Within TASK on r²SCAN geometries, SnO2 (P42/mnm) with W on 2.08% of the Sn sites (5.7×10²⁰ cm⁻³) (periodic array of neutral dopants, at the undoped r2SCAN lattice, no spin-orbit coupling) (remark: not checked against measurements; dopant states pin the Fermi level, so the carrier count is an estimate) is found to have a relative conduction band velocity at E_F assuming one electron per dopant (doped over undoped, with the dopant-array band-folding correction) of 0.97, an unfolded conduction-band spectral weight at the Fermi level expected for one electron per dopant of 92 %, a W contribution to the conduction band at the energy reached by filling it with one electron per dopant of 2.4 % and a host CB weight on the substitution site before doping (at E_F for one electron per dopant) of 1.2 %.
An O atom (neighbours Ga at 1.88 Å (which has 4 O), Zn at 1.98 Å (4 O), Zn at 2.10 Å (4 O), In at 2.25 Å (5 O)) in amorphous multicomponent oxide with In, Ga and Zn cations in a mole ratio of 1:3:6 (no defects, quench #2, broadening = 1 eV, energy calibrated to expt. ZnO peak) was studied in r²SCAN with half a core hole (remark: not checked against measurements; a learned potential made the glass), where its O K-edge XANES peak height (absolute cross section, peak 1 of 3) equals 1.01 Mb, its absolute height of the 2nd of 3 peaks in the oxygen K-edge absorption spectrum equals 1.35 Mb and its peak absorption cross section σ_peak at the oxygen K edge (3rd peak out of 3) equals 0.63 Mb.
sodium adatom on free-standing monolayer hexagonal BN was studied in rev-vdW-DF2 (remark: such values missed their lab check), where its ε(+/0) − E_v equals 1.87 eV and its charge-state transition energy E(+1/0) on the absolute vacuum scale equals -4.10 eV.
the reaction Mo((CH3)3CN)2Cl2* + Zn* → Mo((CH3)3CN)2Cl* + ZnCl* on Mo(110) was studied in rev-vdW-DF2 (remark: this method missed its lab check), where its activation energy E_a (reference: reactants adsorbed separately) equals 0.54 eV.
the gas-phase dissociative ionization e⁻ + Ta(vinyl)Cl4 → Ta(vinyl)Cl3 + Cl⁺ + 2 e⁻ was studied in B2GP-PLYP-D3(BJ)//ωB97X-D3(BJ) (remark: not checked against measurements), where its minimum energy thermochemically required for the reaction at 0 K equals 16.77 eV.
Within DFT-r2SCAN, oxygen vacancy with incorporated fluorine near the interface between amorphous Al2O3 and the amorphous InGaZnO4 beneath it (d_int = 0.2 Å (in a-InGaZnO4, from interface #1)) (remark: one site in one model; not checked against measurements) is found to have an energy released on binding a free F atom, with the defect in charge state +1 both before and after of 6.11 eV.
Within ωB97M-V/C-PCM//B3LYP-D4, the breaking of the Si-N bond in a cluster model of SiCN, Si(NH2)3-NHCH3, on reaction with OH⁻ in the aqueous phase (associative attack at 1 molar etchant, with 3 more water molecules included explicitly) (remark: this method missed its lab check; ωB97M-V's Si-N barriers are far below those from measured etch rates) is found to have a Gibbs free energy barrier at 25 °C (largest rise from the reactants or any preceding minimum) of 80.9 kJ mol⁻¹ and a log10 of the Eyring rate constant per bond (s⁻¹) at 25 °C and 1 M etchant of -1.4.
Within r²SCAN+rVV10, the etch step (*O)2SiF2 + PF3(g) → (*O)SiF3 + *OPF2 (PF3 breaking the Si-O back bond; once the site has reacted with 1 HF) on α-cristobalite SiO2(101) at a single-silanol coverage of 4.9 groups/nm² (1.63 nm² surface cell) is found to have a vacuum-aligned HOMO level of the starting slab of -8.20 eV, a vacuum-aligned LUMO level of the starting slab of -1.59 eV and a change in outward dipole moment per cell from the initial surface to the transition state of -0.15 e Å.